First-principles data

InGa5Al (P4/mmm, tetragonal) / r2SCAN / spectral extent of optical hyperbolicity: 0.00 eV / mean imaginary dielectric constant ε₂ due to interband transitions at wavelengths of 800 to 2500 nm: 100
SrCuZn2Al (Imm2, orthorhombic) / r2SCAN / elastic stiffness C44: 41.6 GPa / elastic stiffness C55: 38.8 GPa / elastic stiffness C66: 20.6 GPa